Simulation summary

Compound  Space group  System  Functional  Remark  Result
GaAlO3  Pmn2_1, no. 31  -  DFT-LDA  doubtful  hole mass (harmonic mean over directions) 2.384 m_e
α-V2O5  Pmmn  +1% biaxial strain in the (100) plane  GGA-PBE  -  hole mass (harmonic mean over directions) 4.149 m_e; energy relative to the unstrained cell 0.717 meV/atom; mean in-plane stress, positive in tension 0.798 GPa
Cs2LiInCl6  Fm-3m, no. 225  -  GGA-PBEsol  doubtful  hole mass (harmonic mean over directions) 1.325 m_e
CaC2-type barium peroxide  -  -  GGA-PBEsol  -  hole mass (harmonic mean over directions) 3.052 m_e
AlB3N4  Pm, no. 6  +2% [100] uniaxial strain, lateral dimensions fixed  rev-vdW-DF2  -  hole mass (harmonic mean over directions) 0.934 m_e; energy relative to the unstrained cell 5.315 meV/atom; uniaxial stress, positive in tension 11.43 GPa
HfZr2O6  C2  -2% uniaxial strain along [001]  GGA-PBE  doubtful  hole mass (harmonic mean over directions) 2.145 m_e
ordered Ge0.5Sn0.5SSe  -  ultrathin sheet  r2SCAN meta-GGA  -  hole mass (harmonic mean over directions) 0.445 m_e
orthorhombic CsAgCl2  -  -  GGA-PBE  -  hole mass (harmonic mean over directions) 1.500 m_e
SeF4 (selenium tetrafluoride)  P2_12_12_1, no. 19  -  PBE+D3(BJ)  -  hole mass (harmonic mean over directions) 1.442 m_e
HfO2  Pca21  +1.5% biaxial strain in the (001) plane  rev-vdW-DF2  -  hole mass (harmonic mean over directions) 1.869 m_e
HfGeO4  P-4m2  -  WC  doubtful  hole mass (harmonic mean over directions) 1.669 m_e
Sr2AlNbO6  P4/mmm  -0.75% uniaxial strain along [100]  GGA-PBEsol  doubtful  hole mass (harmonic mean over directions) 1.336 m_e
ordered Sn0.5Ge0.5O2  Pmn2_1, no. 31  +1.5% uniaxial deformation along [100]  revPBE+D3  -  hole mass (harmonic mean over directions) 1.545 m_e
InSc5GaN7  Cm, no. 8  -  GGA-PBEsol  -  hole mass (harmonic mean over directions) 0.626 m_e
SnGeTi4O12  C2  -  LAK  doubtful  hole mass (harmonic mean over directions) 3.106 m_e
ordered SrTi0.5Zr0.5O3  P4/mmm, no. 123  -  GGA-PBE  doubtful  hole mass (harmonic mean over directions) 1.296 m_e
ordered Sn0.25Ge0.75S0.25Se0.75  Pm, no. 6  -  rev-vdW-DF2  -  hole mass (harmonic mean over directions) 0.303 m_e
Na2ZnSe2  Ibam, no. 72  -  GGA-PBE  -  hole mass (harmonic mean over directions) 0.525 m_e
ordered ZnSe0.4Te0.6  R3m, no. 160  -2% equibiaxial strain in (10-10)  GGA-PBE  -  hole mass (harmonic mean over directions) 0.203 m_e; energy relative to the unstrained cell 6.649 meV/atom; mean in-plane stress, positive in tension -1.887 GPa
ordered YSc0.5Ga0.5N2  R3m, no. 160  -  r2SCAN meta-GGA  -  hole mass (harmonic mean over directions) 0.606 m_e
LaBiFe2O6  R3, no. 146  -1.5% equibiaxial strain in (11-20)  GGA-PBE  -  hole mass (harmonic mean over directions) 2.066 m_e; largest spin moment on one atom 3.674 μB; energy relative to the unstrained cell 3.472 meV/atom; mean in-plane stress, positive in tension -2.821 GPa
CuNbO2S  Cc  -  GGA-PBE  doubtful: the gap is so narrow that the bands may be inverted  hole mass (harmonic mean over directions) 0.689 m_e
BaPbSn2O6  P4/mmm, no. 123  -0.5% uniaxial deformation along [001]  WC  doubtful  hole mass (harmonic mean over directions) 1.273 m_e
spinel silicon nitride  -  -1.5% equibiaxial strain in (001)  GGA-PBEsol  doubtful  hole mass (harmonic mean over directions) 0.808 m_e